{"formula": "Ruddlesden-Popper La2CoO4", "sg": "I4/mmm", "case": "V_O^{0} defect", "xc": "r2SCAN", "change in total cell magnetization due to one vacancy [μ_B]": 0.00}
{"formula": "Sr2GdMoO6", "sg": "P2_1/c", "xc": "r2SCAN", "remark": "the magnetic order is undecided", "site magnetic moment (max.) [μ_B]": 6.84, "μ_0M_s [T]": 0.66, "energy of the lowest non-ferromagnetic order relative to the ferromagnetic state [meV per magnetic atom]": 1}
{"formula": "Y2IrO6", "sg": "P2_1/c", "xc": "r2SCAN", "elongation ratio of the Wulff shape": 1.04, "particle flatness (Wulff model)": 1.12, "Wulff area fraction of the main facet family [%]": 44, "weighted surface energy of the Wulff shape [J/m2]": 0.831, "ΔEf (5 nm particle) [eV atom⁻¹]": -2.375}
{"formula": "RbGdHgS3", "sg": "Cmcm", "xc": "r²SCAN+rVV10", "volume [Å³/atom]": 26.9}
{"formula": "ordered Pb4Mg0.25Zn0.75TiNb2O12", "sg": "Cm", "xc": "HSE06", "calculated Eg [eV]": 3.09}
{"formula": "Nb4MoSn2Si", "sg": "I4/mcm", "case": "(110) slab", "xc": "BEEF-vdW, on RPBE's structures", "E_ads(H) from BEEF-vdW [eV]": -0.89}
{"formula": "TlCu3Se2", "sg": "C2/m", "case": "(001) slab", "xc": "r2SCAN", "ionization potential (IP) [eV]": 3.50}
{"formula": "CsGaS2-mC16", "sg": "C2/c", "xc": "r2SCAN", "density [g cm⁻³]": 3.51, "formation energy with respect to competing phases [meV/atom]": 12, "crystal binding energy relative to isolated atoms [eV atom⁻¹]": 3.61}
{"formula": "Sc2SnO5", "sg": "Cmcm", "xc": "r2SCAN", "E_form [eV atom⁻¹]": -3.07}
{"formula": "ordered In0.25Al0.75As", "sg": "P-43m", "xc": "HSE06", "calculated Eg [eV]": 2.16}
{"formula": "Ta3S2", "sg": "Aem2", "xc": "r²SCAN+rVV10", "calculated Eg [eV]": 0.00}
{"formula": "Pd3Te2", "sg": "Cmcm", "case": "(110) slab", "xc": "BEEF-vdW, on RPBE's structures", "E_ads(H) from BEEF-vdW [eV]": 0.09, "E_ads(S) from BEEF-vdW [eV]": -0.50, "ΔE_H* − ΔE_S* from BEEF-vdW [eV]": 0.59}
{"formula": "HgCd2Te2S", "sg": "Imm2", "xc": "r²SCAN+rVV10", "calculated Eg [eV]": 0.48}
{"formula": "MnAs2O6", "sg": "P-31m", "xc": "HSE06", "E_form [eV atom⁻¹]": -1.47}
{"formula": "SrV8O18", "sg": "P2/c", "xc": "r²SCAN+U", "E_form [eV atom⁻¹]": -2.47}
{"formula": "Mg17Zn9NiO27", "sg": "R3m", "xc": "HSE06", "calculated Eg [eV]": 4.57}
{"formula": "Sb8Te9", "sg": "R-3m", "xc": "r2SCAN", "bulk modulus B0 [GPa]": 23}
{"formula": "Mg4(CN2)N2", "sg": "Pnma", "xc": "HSE06", "calculated Eg [eV]": 3.23}
{"formula": "Li2GeS3 (lithium metathiogermanate)", "sg": "Cmc2_1", "xc": "r2SCAN", "E_form [eV atom⁻¹]": -0.99}
{"formula": "Sc2Ni2Al", "sg": "P4/mbm", "xc": "r2SCAN", "volume [Å³/atom]": 16.0}
{"formula": "La4Zn3Bi8", "sg": "I-42m", "case": "(102) surface", "xc": "r2SCAN", "r2SCAN E_ads(H2, molecular) [eV]": -0.15}
{"formula": "CaScTi(PO4)3", "sg": "R3c", "xc": "r²SCAN+U", "density [g cm⁻³]": 2.91, "formation energy with respect to competing phases [meV/atom]": 17}
{"formula": "TaNb4Se2S2", "sg": "C2/m", "xc": "LDA", "bulk modulus B0 [GPa]": 145}
{"formula": "Sc4Ir3Zn", "sg": "I4/mmm", "case": "(001) surface", "xc": "r2SCAN", "surface energy γ [J/m2]": 1.84}